Calculated properties

Calculations on NiCoO3 (P-1) (double counting: following, bands: r2scan, kelvin: 600, wavelength: 633) with r²SCAN+DMFT at 600 K with no U on the anions, paramagnetic, from the conductivity under 0.5 eV (remark: as a metal, which may be false) yield an effective plasma frequency ωp from the DMFT optical spectral weight below 0.5 eV of 2.46 eV. Calculations on Co2Fe5S8 (P-42m) (double counting: fixed, bands: r2scan, kelvin: 600, wavelength: 5000) with r²SCAN+DMFT at 600 K with no U on the anions and a fixed double counting, paramagnetic, from the conductivity under 0.5 eV yield an effective plasma frequency ωp from the DMFT optical spectral weight below 0.5 eV of 3.88 eV. With r²SCAN+DMFT at 600 K with a fixed double counting, paramagnetic, from the conductivity under 0.5 eV, we obtain for IrOsRe6 (P-6m2) (double counting: fixed, kelvin: 600, wavelength: 633) an effective plasma frequency ωp from the DMFT optical spectral weight below 0.5 eV of 6.89 eV. With r²SCAN+DMFT at 600 K with a fixed double counting, paramagnetic, from the conductivity under 0.5 eV, we obtain for L12 PdFe3 (double counting: fixed, bands: r2scan, kelvin: 600, wavelength: 5000) an effective plasma frequency ωp from the DMFT optical spectral weight below 0.5 eV of 5.07 eV. With r²SCAN+DMFT at 600 K with a fixed double counting, paramagnetic, from the conductivity under 0.5 eV, we obtain for FeMnB6 (Cm) (double counting: fixed, bands: r2scan, kelvin: 600, wavelength: 5000) an effective plasma frequency ωp from the DMFT optical spectral weight below 0.5 eV of 3.25 eV. With r²SCAN+DMFT at 600 K with a fixed double counting, paramagnetic, from the conductivity under 0.5 eV, we obtain for Fe2Lu3Si3 (Cmcm) an effective plasma frequency ωp from the DMFT optical spectral weight below 0.5 eV of 2.71 eV. Calculations on Cr3O5 (C2/c) (double counting: following, bands: r2scan, kelvin: 600, wavelength: 633) with r²SCAN+DMFT at 600 K with no U on the anions, paramagnetic, from the conductivity under 0.5 eV yield an effective plasma frequency ωp from the DMFT optical spectral weight below 0.5 eV of 1.54 eV. With r²SCAN+DMFT at 600 K with no U on the anions and a fixed double counting, paramagnetic, from the conductivity under 0.5 eV, we obtain for Fe4Ba3Li2As6 (C2/m) (remark: as a metal, which may be false) an effective plasma frequency ωp from the DMFT optical spectral weight below 0.5 eV of 2.22 eV.